Calculated properties

Q: What does HSE06 on r2SCAN+rVV10 geometries give for antipolar orthorhombic (Pbca) HfO2 with Co on 9.38% of the cation sites and compensating vacancies on 4.69% of the O sites (stress-free, one quasi-random Hf29Co3O61 cell) (remark: not checked against measurements)?
A: The highest filled level relative to the polar Pca21 phase's (aligned at the anions) is -0.21 eV and the lowest empty level relative to the polar Pca21 phase's (aligned at the anions) is 0.11 eV.

Q: What does HSE06 on r2SCAN+rVV10 geometries give for Gd+Ta co-substituted ZrO2 with the tetragonal P42/nmc structure (cation-site fractions: 3.12% Gd, 3.12% Ta) (zero pressure, one Zr30GdTaO64 SQS) (remark: not checked against measurements; 4f levels left out)?
A: The highest filled level relative to the polar Pca21 phase's (aligned at the anions) is -0.18 eV and the lowest empty level relative to the polar Pca21 phase's (aligned at the anions) is 0.14 eV.

Q: What does HSE06 on r2SCAN+rVV10 geometries give for non-polar orthorhombic (Pbcn) Hf0.5Zr0.5O2 with Be on 3.12% of the cation sites and compensating vacancies on 1.56% of the O sites (stress-free, one quasi-random Zr16Hf15BeO63 cell) (remark: not checked against measurements)?
A: The highest filled level relative to the polar Pca21 phase's (aligned at the anions) is -0.24 eV and the lowest empty level relative to the polar Pca21 phase's (aligned at the anions) is 0.03 eV.

Q: What does HSE06 on r2SCAN+rVV10 geometries give for t-HfO2 (P42/nmc) with 9.38% N on the anion sites and 4.69% compensating O vacancies (per O site) (variable-cell relaxation to zero stress, Hf32O55N6 supercell) (remark: not checked against measurements)?
A: The highest filled level relative to the polar Pca21 phase's (aligned at the anions) is 0.11 eV and the lowest empty level relative to the polar Pca21 phase's (aligned at the anions) is 0.14 eV.

Task: estimate the HSE06 on r2SCAN+rVV10 geometries result for (La, W) co-doped monoclinic HfO2 (P21/c) with 12.5% La and 6.25% W on the cation sites (zero pressure, one Hf26La4W2O64 SQS) (remark: not checked against measurements; the monoclinic phase is strongly distorted).
Answer: highest filled level relative to the polar Pca21 phase's (aligned at the anions) -0.05 eV and lowest empty level relative to the polar Pca21 phase's (aligned at the anions) 0.26 eV

Q: What does HSE06 on r2SCAN+rVV10 geometries give for antipolar orthorhombic (Pbca) HfO2 with Er on 6.25% of the cation sites and compensating vacancies on 1.56% of the O sites (stress-free, one quasi-random Hf30Er2O63 cell) (remark: not checked against measurements; 4f levels left out)?
A: The highest filled level relative to the polar Pca21 phase's (aligned at the anions) is -0.13 eV and the lowest empty level relative to the polar Pca21 phase's (aligned at the anions) is 0.40 eV.

Q: What does HSE06 on r2SCAN+rVV10 geometries give for the antipolar Pbca polymorph of ZrO2 containing 3.12% niobium in its cation sublattice and 1.56% nitrogen in its anion sublattice (zero pressure, one Zr31NbO63N SQS) (remark: not checked against measurements)?
A: The highest filled level relative to the polar Pca21 phase's (aligned at the anions) is 0.18 eV and the lowest empty level relative to the polar Pca21 phase's (aligned at the anions) is 0.05 eV.

Q: What does HSE06 on r2SCAN+rVV10 geometries give for tetragonal (P42/nmc) HfO2 with Si on 6.25% of the cation sites, with the dopants filling adjacent cation planes in turn, normal to the polar phase's b axis (stress-free, Hf30Si2O64 cell) (remark: not checked against measurements)?
A: The highest filled level relative to the polar Pca21 phase's (aligned at the anions) is -0.16 eV and the lowest empty level relative to the polar Pca21 phase's (aligned at the anions) is 0.00 eV.